Simulation summary

PET-OMat-S (machine-learned potential) run on AlPtTa (space group F-43m, no. 216) finished: Hill-averaged shear modulus G_H = 68.24 GPa, Hill-averaged Young's modulus = 179.9 GPa, elastic stiffness coefficient c11 = 242.0 GPa, elastic stiffness coefficient c12 = 126.0 GPa, elastic stiffness coefficient c44 = 76.08 GPa, ν (Hill average) = 0.318
PET-MAD-S 1.6+D3(BJ) (machine-learned potential) run on PoHgSe2 (space group C2/m, no. 12) finished: Hill-averaged shear modulus G_H = 13.90 GPa, Hill-averaged Young's modulus = 36.09 GPa, ν (Hill average) = 0.298